Calculated properties

crystal & case & functional & remark & specific resistance added to the clean boundary's [fΩ m²] & specific resistance [fΩ m²] & mean electron reflection probability (incident from the (1 -5 5) grain) [%] & mean electron reflection probability (incident from the (-7 -1 1) grain) [%] & Landauer conductance per area [×10¹⁵ S/m²] \\
\hline
interstitial C at a Σ17 61.9° (1 $\bar{5}$ 5)/($\bar{7}$ $\bar{1}$ 1) asymmetric GB in bcc Mo & stability rank 7 (of 64 sites, from the most stable down) by ML interatomic potential, 0.71 solute atoms per nm² of area & r2SCAN + Landauer transport & this method missed its lab check on pure metals' clean boundaries & -0.024 & 0.928 & 51.4 & 54.1 & 0.5683 \\